Compound	Symmetry	Functional	Result
TiRhIrIn	I-4m2	DFT-r2SCAN	DOS at EF with SOC 0.28 per eV per atom
Sc4MgRu5	P4/mmm	DFT-r2SCAN	Fermi-level density of states 0.91 per eV per atom